Calculated properties

## Hg<sub>2</sub>Cd<sub>5</sub>Zn<sub>3</sub>Se<sub>2</sub>Te<sub>8</sub> (Pm)
BEEF-vdW results
remark: doubtful: it includes the strain energy of another functional's geometry
energy of mixing from Cd4HgSeTe4 and Zn4HgSeTe4 in the R3m structure: 10.73 meV/atom